First-principles data

With HSE06, we obtain for palladium substituting for rhodium in Li-Rh-Ga compound LiRhGa2 in Fm-3m, no. 225 (1 of 8 replaced) a substitution energy E_sub of 0.14 eV. Calculations on silicon substituting for gallium (12-fold site) in Y-Pt-Ga compound Y4PtGa12 in Im-3m, no. 229 (1 of 24 replaced) with PET-MAD-S 1.6 (machine-learned potential) yield a substitution energy E_sub of 0.48 eV. With SCAN+rVV10, we obtain for gallium substituting for indium in hafnium indium antimonide Hf10In3Sb3 in P-62m, no. 189 (1 of 6 replaced) (remark: doubtful: it includes the strain energy of another functional's geometry) a substitution energy E_sub of -0.74 eV. Calculations on Se substituting for Ag in orthorhombic AgCNS in Pnnm (1 in 8) with PET-OMat-S (machine-learned potential) yield a substitution energy E_sub of 1.44 eV.